Simulation summary

1. CuAl2 in I4/mcm, unsupported (110) film with a thickness of 0.99 nm, made, atomic layers: 9, termination: Al on both faces, as-cut spacing to next Al layer: 1.35 Å: RPBE on rescaled r²SCAN geometries (remark: this method missed its lab check on elements' work functions) work function 4.33 eV
2. the reaction CHCHO* → C2H2* + O* on Rh(111): optB88-vdW//rev-vdW-DF2 (remark: the same calculation in rev-vdW-DF2 missed its lab check) intrinsic activation energy of the surface step, from the adsorbed reactant 1.29 eV
3. clean (110) surface of tungsten, Si atom (bonded to H and 3 Cl) of intact adsorbed SiHCl3, coverage = 0.88/nm2: PBEsol ΔSCF on r²SCAN+rVV10 geometries (remark: its lab check passed, but had no case like this; at best metastable, as a reacted form is lower) Si 2p3/2 XPS peak position on a Fermi-referenced binding-energy scale calibrated with one measured line 102.77 eV
4. Cu–I pair (neutral atoms, isolated), lowest electronic state found, classical scattering, repulsive part of the potential, I projectile on a stationary Cu target, lab-frame energy: scalar-relativistic r²SCAN (remark: not checked against measurements) stopping cross section due to elastic nuclear collisions at 300 eV 575 eV Å², stopping cross section due to elastic nuclear collisions at 899 eV 1120 eV Å², stopping cross section due to elastic nuclear collisions at 2997 eV 2100 eV Å², stopping cross section due to elastic nuclear collisions at 8991 eV 3330 eV Å²